Calculated properties

FeMg7Si4O16 (space group No. 2) was studied in r2SCAN+U, where its calculated minimum vertical gap between the valence and conduction bands equals 3.39 eV.

Within r2SCAN meta-GGA, Al4RuCo3 (space group No. 166) is found to have a net magnetic moment μ of 0.0 μB/atom.